DFT results

MnAgGa (P63/mmc)
functional: HSE
remark: doubtful
volume per atom: 17.1 Å³ per atom

C3 Si1 Ti1 V1 (#156), sheared by +3.6% between the [11$\bar{2}$0] and [1$\bar{1}$00] axes
functional: HISS
theoretical E$_{gap}$: 0.00 eV

stannite Ag$_2$CdSnS$_4$
functional: PET-MAD-S 1.6+D3(BJ) (machine-learned potential)
lowest zone-center optical phonon frequency (negative if imaginary): 31.29 cm-1

Cd1 O2 Sr1 (#123)
functional: SevenNet-l3i5 (machine-learned potential)
volume per atom: 16.2 Å³ per atom

Ag4 Ru1 (#166)
functional: MACE-MPA-0 (machine-learned potential)
elastic constant C$_{44}$: 24.84 GPa
Poisson's ratio (Hill): 0.348
longitudinal sound speed in the polycrystalline material: 3.878 km/s
transverse sound velocity v$_t$ of the polycrystalline aggregate: 1.874 km/s
Debye temperature from elastic constants: 243.9 K

Cd3 Mn1 Se4 (#111)
functional: HSE
largest on-site spin moment: 4.560 Bohr magnetons

As1 Cl1 I2 Zn3 (#6)
functional: r²SCAN
mean electronic dielectric constant ε$_∞$: 5.158
isotropically averaged refractive index n(λ → ∞): 2.271

As2 In6 N3 P1 (#157)
functional: PET-MAD-S 1.6 (machine-learned potential)
bulk modulus: 84 GPa

Ge2 Mg1 Pd1 Sr1 (#119)
functional: HSE
bulk modulus: 70 GPa

Pb2CdSeS2 (C2/c)
functional: HISS
remark: doubtful: it includes the strain energy of another functional's geometry
enthalpy of mixing ΔH$_{mix}$ from the Immm end members Pb$_2$CdS$_3$ and Pb$_2$CdSe$_3$: 2.152 meV/atom

C1 Ga1 W2 (#194), at 6 gigapascals
functional: MACE-MPA-0 (machine-learned potential)
volume per atom: 12.8 Å³ per atom

A15 Ti$_3$Pt, -2% biaxial strain parallel to (111)
functional: HSE
D(E) averaged from about 0.2 eV below to about 0.2 eV above E$_F$: 0.817 states/eV per atom
strain energy E$_s$: 9.020 meV/atom
mean in-plane stress σ$_∥$ (positive = tensile): -4.908 GPa

Ge3 Si5 (#160), +1.6% uniaxial deformation along [0001]
functional: r²SCAN
strain energy E$_s$: 2.970 meV/atom
σ (uniaxial, tension positive): 2.813 GPa

Ca1 O2 Sr1 (#123)
functional: r²SCAN
volume per atom: 15.6 Å³ per atom

Br1 Cl5 Cs1 In2 Y1 (#1)
functional: GGA-PBEsol
orientationally averaged effective hole mass (harmonic average): 1.473 m_0
Voigt–Reuss–Hill shear modulus: 2.75 GPa
VRH Young's modulus: 7.53 GPa
maximum phonon frequency at Γ (simulation cell): 250.1 cm-1
enthalpy of mixing ΔH$_{mix}$ from the R3 end members CsYIn$_2$Cl$_6$ and CsYIn$_2$Br$_6$: -2.379 meV/atom
Poisson's ratio (Hill): 0.369

F6 Li1 Tl1 Zr1 (#149), +1.5% biaxial strain parallel to (0001)
functional: AM05
theoretical minimum direct band gap: 5.657 eV